{"formula": "a shorted capacitor of polar (Pca21) Hf0.5Zr0.5O2 (111) between Ru(0001) electrodes", "case": "6 cation planes thick, ordered alloy, hcp Ru strained to fit the film, abrupt single-domain model, polarization counted from cubic fluorite, with Nb in place of all the outermost cations and 1/2 O added for each outermost cation at its top interface", "xc": "RPBE on r2SCAN+rVV10 geometries", "remark": "not checked against measurements; such voltages were far off in lab checks, mostly with the wrong sign", "Vbi at D = 0 (top electron barrier minus bottom) [V]": -0.31}
{"formula": "shorted metal-ferroelectric-metal structure of Pca2_1 Hf0.5Zr0.5O2(001) with Mo(110) as top and bottom electrodes", "case": "8 cation planes thick, ordered alloy, bcc Mo strained to fit the film, abrupt single-domain model, polarization counted from cubic fluorite, with 1/2 O removed and 1/2 F added for each outermost cation at its top interface", "xc": "LDA on r2SCAN+rVV10 geometries", "remark": "not checked against measurements; such voltages were far off in lab checks, mostly with the wrong sign", "Vbi at D = 0 (top electron barrier minus bottom) [V]": -0.02}
{"formula": "shorted metal-ferroelectric-metal structure of Pca2_1 Hf0.5Zr0.5O2(001) with W(110) as top and bottom electrodes", "case": "8 cation planes thick, ordered alloy, bcc W strained to fit the film, abrupt single-domain model, polarization counted from cubic fluorite, with Ta in place of all the outermost cations and 1/2 O added for each outermost cation at its top interface", "xc": "PBEsol on r2SCAN+rVV10 geometries", "remark": "not checked against measurements; such voltages were far off in lab checks, mostly with the wrong sign", "Vbi at D = 0 (top electron barrier minus bottom) [V]": -0.17}
{"formula": "Al(111)/wz-Al0.67Sc0.33N(0001)/Al(111) heterostructure under short-circuit conditions", "case": "8 cation planes thick, ordered alloy with zigzag chains of the rarer cation, fcc Al strained to fit the film, abrupt single-domain model, with 1/3 N removed and 1/3 O added for each outermost cation at its top interface", "xc": "r2SCAN+rVV10", "remark": "not checked against measurements; an electrode reconstructed; such voltages were far off in lab checks, mostly with the wrong sign", "Vbi at D = 0 (top electron barrier minus bottom) [V]": -0.38}
{"formula": "Pt(111)/wz-Al0.67Sc0.33N(0001)/Pt(111) heterostructure under short-circuit conditions", "case": "8 cation planes thick, ordered alloy with zigzag chains of the rarer cation, fcc Pt strained to fit the film, abrupt single-domain model, with 1/3 H added for each outermost cation at its top interface", "xc": "LDA on r2SCAN+rVV10 geometries", "remark": "not checked against measurements; such voltages were far off in lab checks, mostly with the wrong sign", "Vbi at D = 0 (top electron barrier minus bottom) [V]": 0.05}